Calculated properties

1. gas-phase reaction FeCp2 + HF → FeCpF + CpH: ωB97M-V//PBE0-D3(BJ) (remark: not checked against measurements; unsure, as CCSD(T) disagrees) G(products) − G(reactants) at 500 K and 1 bar 17 kJ mol⁻¹, G(products) − G(reactants) at 700 K and 1 bar -3 kJ mol⁻¹
2. Ir(C2H4)2(acac) adsorbed on Ir(100), acac: acetylacetonate: optB88-vdW//rev-vdW-DF2 (remark: the same calculation in rev-vdW-DF2 missed its lab check) adsorption energy (negative values indicate binding) -3.46 eV, formation energy w.r.t. Ir(s) + CH$_{4}$(g) + H$_{2}$O(g) + H$_{2}$(g) 6.78 eV
3. adsorbate-free Co (0001) facet, C atom (in CO; bonded to O, and to 3 Co of the surface) of reacted COS (split into CO (on Co) and S (on Co)), 1.19 nm⁻² coverage: r²SCAN ΔSCF on r²SCAN+rVV10 geometries (remark: its lab check passed, but had no case like this; other products may be lower) C 1s core-level binding energy relative to E$_{F}$ (calibrated against one experimental peak) 285.22 eV
4. the gas-phase ligand exchange MoCp2Cl2 + AlCl3 → MoCpCl3 + AlCpCl2: PW6B95-D3(BJ)//ωB97X-D3(BJ) (remark: not checked against measurements; one step's saddle wasn't found in DFT) enthalpy of the activated complex at 298 K relative to the separated-reactant asymptote (triplet route, elementary step 1 of 2) 56.8 kJ mol⁻¹